{"compound": "bixbyite In2O3", "space_group": "Ia-3", "system": "N on O's site next to a vacancy of O, net spin 1 μB at charge +2 and 0 μB at charge +1, in a metastable form at charge +2", "method": "HSE06", "remark": "one charge is never the lowest (negative U); the host also self-traps holes; such energies were too low in their lab check", "vertical photoionisation energy for hole release from charge state +2 [eV]": 1.99}
{"compound": "aluminium nitride", "system": "N-site O (ON), spin state with total moment 1 μB for defect charge 0 and 0 μB for defect charge -1", "method": "HSE06", "remark": "one charge is never the lowest (negative U); one vibration describes it poorly; such barriers missed their lab check, and real ones can be far lower", "Eb,n (classical, CC diagram, q = 0 before capture) [eV]": 0.19, "non-radiative electron-capture barrier by Marcus theory, starting from charge state 0 [eV]": 0.10, "Marcus barrier for hole capture in charge state -1 [eV]": 2.24}
{"compound": "elemental silicon", "system": "Se–Ni complex (Se_Si–Niᵢ), spin state with total moment 1 μB for defect charge +1 and 0 μB for defect charge 0", "method": "DD-r²SCAN", "ΔQ (+1/0) [amu^½ Å]": 1.36, "largest atomic displacement between the +1 and 0 charge states [Å]": 0.12}
{"compound": "bare Mo(110) surface", "system": "C atom (in C2H6FSi; bonded to 3 H and Si, and to Mo of the surface) of reacted SiMe3F (split into C2H6FSi (on Mo) and CH3 (on Mo)), adsorbate coverage of 0.89 per nm²", "method": "r²SCAN+rVV10", "remark": "other products may be lower", "smallest bonded C–H distance [Å]": 1.09, "longest C–H bond length [Å]": 1.12, "carbon–silicon bond length [Å]": 1.91, "C–Mo bond length to the surface [Å]": 2.64, "height above the topmost non-hydrogen atom of the adsorbate-free surface [Å]": 2.7}
{"compound": "vacuum-separated Hf₀.₅Zr₀.₅O₂ (101) slab containing 2 cation planes and constructed from the tetragonal structure (space group P42/nmc)", "system": "hkl for a 3.6 × 3.6 × 5.2 Å cell, Hf/Zr planes alternating, 4 × (O → 2 F) per face per 45 Å²", "method": "r²SCAN+rVV10", "remark": "not checked against measurements; the film left that phase as it relaxed, and what it became depends on the search", "mean bond length of F bound to 1 cation (at the face with the lower vacuum level) [Å]": 1.88, "mean Bader charge of F bound to 1 cation (at the face with the lower vacuum level) [e]": -0.64, "mean cation–F bond length for 2-coordinate F on the lower-vacuum-level side [Å]": 2.12, "average Bader charge of F bonded to 2 cations at the surface with the lower vacuum level [e]": -0.74, "mean cation–F bond length for 3-coordinate F on the lower-vacuum-level side [Å]": 2.27, "average Bader charge of F bonded to 3 cations at the surface with the lower vacuum level [e]": -0.78}
{"compound": "germanium–fluorine bond cleavage in Ge(OH)₃-F by HF under aqueous conditions", "system": "3 additional explicit H₂O, etchant at 1 mol L⁻¹, associative reaction path", "method": "ωB97M-V/SMD//B3LYP-D4", "remark": "this method missed its lab check", "complexation free energy at 25 °C (reactant complex minus separated reactants) [kJ mol⁻¹]": 18.2, "first transition-state free energy with respect to infinitely separated reactants (germanium–fluorine bond formation and hydrogen transfer, 25 °C) [kJ mol⁻¹]": 25.3, "free energy ΔG of the reaction intermediate referenced to infinitely separated reactants (adduct, 25 °C) [kJ mol⁻¹]": 1.8, "ΔG(separated reactants → TS2) for Ge–F bond cleavage with transfer of hydrogen at 25 °C [kJ mol⁻¹]": 25.7, "Gibbs energy ΔG of the post-reactive complex relative to the reactants at infinite separation (25 °C) [kJ mol⁻¹]": 18.4}
{"compound": "tetragonal BaTiO3", "space_group": "P4mm", "system": "Li on Ti's site, in the growth that favours it most, with chemical potentials relative to the elements of -2.54 eV for Li and -8.88 eV for Ti", "method": "r²SCAN with HSE06 band edges", "remark": "the perfect host is probably unstable at 0 K; not checked against measurements", "defect formation energy of the +1 charge state for EF at the valence band edge [eV]": 3.06, "defect formation energy of the 0 charge state for EF at the valence band edge [eV]": 3.04, "defect formation energy of the -3 charge state for EF at the valence band edge [eV]": 5.04, "midgap formation energy [eV]": 0.08}
{"compound": "ordered Mg₀.₇₅Cd₀.₂₅Te", "space_group": "P4̄3m, no. 215", "system": "Cd-site Cu (CuCd), chemically ordered alloy, elemental reservoirs (Δμi = 0 for all species)", "method": "r²SCAN+rVV10 with HSE06 band edges", "remark": "not checked against measurements", "midgap formation energy [eV]": 1.43, "lowest-formation-energy charge state at midgap [e]": -1}
{"compound": "In/Cl co-substituted anatase TiO₂ with 1 In on the Ti sublattice and 1 Cl on the O sublattice per 16 f.u.", "system": "most favorable arrangement found, cell and ions relaxed, space group Pm, axes referred to ideal anatase, a ≤ b", "method": "PBEsol on r²SCAN+rVV10 geometries", "remark": "not checked against measurements", "average titanium Born charge along a [e]": 6.45, "average Z*bb(Ti) [e]": 6.04, "mean cc component of the Born effective charge tensor of Ti [e]": 5.60, "average indium Born charge along a [e]": 3.91, "average Z*bb(In) [e]": 3.93, "mean cc component of the Born effective charge tensor of In [e]": 3.80}
{"compound": "protolytic cleavage of a ligand from YCl₃ by (CH₃)₃CNH₂ yielding Y((CH₃)₃CNH)Cl₂ and HCl in the gas phase", "method": "collision-limit rate theory on r²SCAN-D4//ωB97X-D3(BJ)", "remark": "the same calculation in ωB97M-V missed its lab check on rates; no saddle was found, and the real rate may be far lower; the pair may be trapped as a complex", "upper-bound log₁₀[k∞(100 °C)/(cm³ molec⁻¹ s⁻¹)]": -25.7, "upper-bound log₁₀[k∞(200 °C)/(cm³ molec⁻¹ s⁻¹)]": -22.4, "upper-bound log₁₀[k∞(300 °C)/(cm³ molec⁻¹ s⁻¹)]": -20.2, "upper-bound log₁₀[k∞(400 °C)/(cm³ molec⁻¹ s⁻¹)]": -18.7}
{"compound": "EtSH adsorbed on hydroxylated MgO(111), with 13.1 bridging OH per nm²", "system": "adsorbed without dissociation, 1.09/nm²", "method": "r²SCAN+rVV10", "distortion energy of the surface on adsorption [eV]": 0.08, "adsorbate preparation energy [eV]": 0.01, "interaction energy (E_int) of the distorted fragments, adsorbate and surface [eV]": -0.54, "nonlocal dispersion contribution to the adsorption energy [eV]": -0.23}
{"compound": "solid Mo(C11H19N2)2(NtBu)Cl2 (C11H19N2 has SMILES CC(C)(C)c1cc(C(C)(C)C)[n-]n1)", "system": "type: molecular crystal, space group: P21/c, Z (primitive): 4, model: ordered (actual crystal disordered)", "method": "rev-vdW-DF2", "average molybdenum–chlorine bond length [Å]": 2.423, "average molybdenum–nitrogen bond length [Å]": 2.026, "closest intermolecular H···H contact [Å]": 2.13, "shortest intermolecular d(C···H) [Å]": 2.72, "shortest intermolecular d(Cl···H) [Å]": 2.91}